Simulation summary

Task: estimate the PET-OMat-S (machine-learned potential) result for PbSnTe$_{2}$ (lead tin telluride) [No. 123].
Answer: bulk modulus 38 GPa

Task: estimate the PBEsol result for ordered Mg$_{0.25}$Zn$_{0.75}$S [No. 156].
Answer: reciprocal of the direction-averaged inverse hole effective mass 0.472 m_0

Q: What does r2SCAN give for Hf3Ta2WN6 [P3m1] (+3% uniaxial strain along [11-20])?
A: The average volume per atom is 11.1 Å³ per atom.

Task: estimate the mBJ result for Y$_{5}$Ga$_{3}$N$_{8}$ (yttrium gallium nitride) [No. 21] (remark: doubtful).
Answer: conduction-band effective mass 0.46 m_0

Q: What does PET-OMat-S (machine-learned potential) give for V$_{2}$PdAu intermetallic [No. 123]?
A: The elastic stiffness coefficient c$_{44}$ is 108.9 GPa, the Poisson's ratio (Voigt–Reuss–Hill average) is 0.291, the polycrystalline longitudinal sound velocity is 4.990 km s⁻¹, the polycrystalline transverse sound velocity is 2.707 km s⁻¹ and the elastic-constant Debye temperature T$_{D}$ is 366.4 K.

Task: estimate the r2SCAN result for MgAg$_{5}$ intermetallic [No. 12].
Answer: formation energy -0.08 eV/atom

Q: What does PET-OMAD-S (machine-learned potential) give for Cu$_{6}$InSn intermetallic [No. 187]?
A: The elastic stiffness coefficient c$_{11}$ is 90.85 GPa, the elastic stiffness coefficient c$_{12}$ is 153.3 GPa, the elastic stiffness coefficient c$_{13}$ is 85.03 GPa, the elastic stiffness coefficient c$_{33}$ is 193.1 GPa and the elastic stiffness coefficient c$_{44}$ is 43.94 GPa.

Q: What does r2SCAN give for Y$_{3}$Ir intermetallic [No. 63] (at 2 GPa)?
A: The average volume per atom is 26.3 Å³ per atom.

Q: What does PET-OMat-S (machine-learned potential) give for SrPd3Cu2 [P6/mmm]?
A: The formation energy is -0.39 eV/atom.

Q: What does HSE06 give for Sn$_{5}$S$_{2}$SeTe$_{2}$ [No. 107]?
A: The reflectance R at λ = 589 nm is 57.09 %, the index of refraction n for 589 nm light is 4.241, the imaginary part of the refractive index at 589 nm is 3.473, the index of refraction n for 193 nm light is 1.181 and the imaginary part of the refractive index at 193 nm is 1.977.

Task: estimate the r2SCAN0 result for Sc2InAlN4 [P4mm].
Answer: computed minimum direct band gap 2.463 eV

Q: What does SOGGA give for PrCuO$_{3}$ (praseodymium copper oxide) [No. 167]?
A: The formation energy is -2.06 eV/atom.

Q: What does HSE06 give for Ti$_{2}$Nb$_{4}$Mo$_{8}$AlAg [No. 12] (+0.8% [100] uniaxial strain)?
A: The electronic density of states near the Fermi level (within about 0.4 eV) is 0.742 states/eV per atom, the elastic strain energy is 0.766 meV/atom and the uniaxial stress (tension positive) is 1.781 GPa.

Q: What does PBEsol give for Mg$_{3}$Be$_{3}$Se$_{5}$Te [No. 156]?
A: The average volume per atom is 22.3 Å³ per atom.

Q: What does AM05 give for Ba$_{4}$SrCaN$_{2}$Bi$_{2}$ [No. 65]?
A: The average volume per atom is 30.9 Å³ per atom.

Q: What does r2SCAN give for Ta$_{2}$Ir intermetallic [No. 139] (+2% [001] uniaxial strain)?
A: The mean lateral strain ε$_{lat}$ is -0.744 %.